Calculated properties

formula & space group & system & functional & result \\
\hline
LaYMn$_{2}$Ru$_{2}$P$_{4}$ & C222 & - & MACE-MPA-0 (machine-learned potential) & lowest optical phonon at the zone centre (negative if imaginary) 77.72 cm⁻¹ \\
TiCuAl$_{2}$ & Fm-3m & - & PBEsol+DMFT & largest lasting moment of a d shell in the paramagnet 0.584 μB; largest instantaneous moment of a d shell 1.791 μB; mass enhancement of the quasiparticles 1.444 \\
Rb$_{2}$HgBr$_{3}$Cl & Cm & - & HSE06 hybrid DFT & mean electron effective mass 0.37 m_e \\
WRu$_{3}$ & P6$_{3}$/mmc & - & r2SCAN meta-GGA & formation energy -0.06 eV/atom \\
MgRuO$_{4}$Cl & C2/m & - & SevenNet-l3i5 (machine-learned potential) & formation energy -1.19 eV/atom \\
TiVAlN & P-6m2 & on the lattice of TiTaAlN & MS2 & density of states within about 0.2 eV of the Fermi level 0.691 states/eV per atom \\
GaAl3As2Sb2 & P3m1 & +3.38% shear strain between [0001] and [11-20] & DFT (PBEsol) & lowest optical phonon at the zone centre (negative if imaginary) 39.91 cm⁻¹ \\
TiIr & Cmmm & biaxial ε$_{∥}$ = +0.75%, (001) plane & r2SCAN meta-GGA & longest distance from Ir to its first shell of neighbours 3.092 Å; strain normal to the (001) plane -0.451 % \\
Ga$_{3}$AlSb$_{3}$N & Pmm2 & - & DFT (PBEsol) & lowest optical phonon at the zone centre (negative if imaginary) 44.65 cm⁻¹ \\
C54 TiSi$_{2}$ & - & +2.4% [100] uniaxial strain, lateral dimensions fixed & DFT (PBEsol) & lowest optical phonon at the zone centre (negative if imaginary) 174.3 cm⁻¹ \\
CsPbSb & P3m1 & - & r²SCAN-L & volume 43.5 Å³/atom \\
Cs$_{2}$MoOF$_{5}$ & I4mm & biaxial ε$_{∥}$ = -3.6%, (001) plane & r2SCAN meta-GGA & net magnetic moment 0.11 μB/atom \\